Computed values

Ta₂NbIrNi₂ [I4mm, No. 107] / HSE06 / computed band gap Eg 0.0 eV
InGaAl₄P₂Bi₄ [Cm, No. 8] / PET-OMat-S (machine-learned potential) / Hill-averaged shear modulus GH 25.87 GPa / Young's modulus E in the Hill approximation 65.28 GPa / ν (Hill average) 0.262 / speed of sound (longitudinal, polycrystalline) 3.800 km s⁻¹ / isotropic aggregate VS 2.159 km s⁻¹ / Debye characteristic temperature from elastic data 230.8 K
GaBNP [P3m1, No. 156] / PET-MAD-S 1.6 (machine-learned potential) / directionally averaged lattice thermal conductivity κL at room temperature 123.2 W/m·K / basal-plane (⊥ c) lattice thermal conductivity at room temperature 144.3 W/m·K / lattice thermal conductivity κL along c at room temperature 81.03 W/m·K / κl,avg (300 K, no isotope scattering) 131.8 W/m·K
CuAgZnSiSe₄ [I4̄, No. 82] / HISS+SOC (remark: without LO-TO splitting) / highest optical phonon frequency at Γ 432 cm⁻¹
PtPd2Al [I4/mcm] / EAM (force field) (remark: doubtful) / single-crystal elastic constant C44 73.23 GPa / ν (Hill average) 0.376 / speed of sound (longitudinal, polycrystalline) 4.755 km s⁻¹ / isotropic aggregate VS 2.118 km s⁻¹ / Debye characteristic temperature from elastic data 289.1 K
Mg₃CdZn₂O₆ [P3m1, No. 156] / sX-LDA / computed direct gap Eg,dir 1.935 eV
Sc2TiMnAu8 [I4/mmm] / PBEsol / K0 150 GPa
Sn₂HfTe₆ [C2/m, No. 12] / HSE03+SOC / computed band gap Eg 0.0 eV
Fe₂Pd₅Pt [I4/mmm, No. 139] / PBEsol / V/N 14 A^3/atom
Li2ZnBrCl3 [Cm] / PET-OMAD-S+D3(BJ) (machine-learned potential) / Hill-averaged shear modulus GH 7.95 GPa / Young's modulus E in the Hill approximation 21.07 GPa / maximum zone-centre vibrational frequency of the computational cell 394.5 cm⁻¹ / energy relative to the composition-weighted average of Li₂ZnBr₄ and Li₂ZnCl₄ in their P4̄2m forms 1.475 meV per atom / ν (Hill average) 0.326 / speed of sound (longitudinal, polycrystalline) 3.272 km s⁻¹
Pb₅Se₄Te [R3̄m, No. 166], -2% biaxial strain in the (0001) plane / r2SCAN / V/N 30 A^3/atom
BaCaAu2Zn2 [P-3m1] / HSE06 / formation energy from the elements -0.6 eV per atom
TiNbSe₄ [P2/m, No. 10], +2% biaxial strain in the (001) plane / rVV10 / computed band gap Eg 0.0 eV
Ni2AuAg [Fm-3m], on the lattice of Ni2AuSn / r2SCAN / lowest zone-center optical phonon frequency (negative if imaginary) 118.9 cm⁻¹
Pd₂Pt₃Ag₄ [Fmm2, No. 42] / HSE06 / V/N 16 A^3/atom
CsScS₂ [P6₃/mmc, No. 194], at 6 GPa / HSE06 / computed band gap Eg 2.4 eV